Simulation summary

Within GGA-PBEsol, Sn3Ge3Pb4 [R3m] is found to have an energy of formation of 0.22 eV/atom.
LaAlSe2 [Pmn21] was studied in r²SCAN, where its energy of formation equals -1.52 eV/atom.
TiNb [Fd-3m] was studied in PET-OMat-S (machine-learned potential), where its energy of formation equals 0.03 eV/atom.
Within r²SCAN, Ti3Mg5 [Pmmm] is found to have an energy of formation of 0.13 eV/atom.
Within MACE-MPA-0 (machine-learned potential), Mn2CuGe [P4/mmm] is found to have an energy of formation of -0.04 eV/atom.
Within RPA@r2SCAN, SrRhP [P-6m2] is found to have an energy of formation of -0.89 eV/atom.
K2AlF6 [P-3m1] was studied in WC, where its energy of formation equals -3.07 eV/atom.
BaZn4Si3 [P4/mmm] was studied in AM05 (remark: doubtful: it includes the strain energy of another functional's geometry), where its energy of formation equals -0.18 eV/atom.
Within PET-OMAD-S (machine-learned potential), AlB4N5 [I-4] is found to have an energy of formation of -1.23 eV/atom.
Within HSE06, CaGd2InS [P4/mmm] (remark: not the ground state) is found to have an energy of formation of -0.96 eV/atom.
FrAsN2 [Fd-3m] was studied in HSE06, where its energy of formation equals 0.42 eV/atom.
ZrNi2Al [P63/mmc] was studied in GGA-PBEsol, where its energy of formation equals -0.65 eV/atom.
Ba2CN2Cl2 [C2/m] was studied in GGA-PBEsol, where its energy of formation equals -1.65 eV/atom.
Y6Zn3Al2Ga [Immm] was studied in SG4, where its energy of formation equals -0.44 eV/atom.
AgNiP [P4/nmm] was studied in optB86b-vdW, where its energy of formation equals -0.14 eV/atom.
Within rVV10, MgPt3Se8 [R-3m] is found to have an energy of formation of -0.35 eV/atom.
Within rSCAN, NaAlS2 [C2] (remark: doubtful: it includes the strain energy of another functional's geometry) is found to have an energy of formation of -1.38 eV/atom.
Within r²SCAN, ordered AuGa0.5Al0.5O2 [Pnnm] is found to have an energy of formation of -1.70 eV/atom.
Mg2TiCu [I4/mmm] was studied in PET-OMat-S (machine-learned potential), where its energy of formation equals 0.03 eV/atom.
Within RPA@r2SCAN, CsAgTe [P-6m2] is found to have an energy of formation of -0.80 eV/atom.
Within GGA-PBEsol, NbVSi [P4/nmm] is found to have an energy of formation of -0.67 eV/atom.
Within PET-OMat-S (machine-learned potential), Hf2AlN3 [Immm] is found to have an energy of formation of -1.46 eV/atom.
TaNb5As2P4 [Imm2] was studied in vdW-DF3-opt2 (remark: doubtful: it includes the strain energy of another functional's geometry), where its energy of formation equals -0.91 eV/atom.
In2Al5As4Bi3 [R3m] was studied in SCAN+rVV10 (remark: doubtful: it includes the strain energy of another functional's geometry), where its energy of formation equals -0.21 eV/atom.